Ba2Sr2O3 (space group Cmm2) was studied in PBEsol, where its polycrystalline transverse sound velocity equals 1.676 km/s and its Debye temperature ΘD from the average sound velocity equals 184.9 K. Within PBEsol, ScHfNO2 (space group I212121) is found to have a polycrystalline transverse sound velocity of 3.591 km/s and a Debye temperature ΘD from the average sound velocity of 520.9 K. Ra2SrSeS2 (space group C2/c) was studied in PET-MAD-S 1.6+D3(BJ) (machine-learned potential), where its polycrystalline transverse sound velocity equals 2.059 km/s and its Debye temperature ΘD from the average sound velocity equals 211.4 K. zinc cadmium mercury selenide (ZnCd2HgSe4) (space group Cm) was studied in PET-MAD-S 1.6 (machine-learned potential), where its polycrystalline transverse sound velocity equals 1.674 km/s and its Debye temperature ΘD from the average sound velocity equals 185.7 K.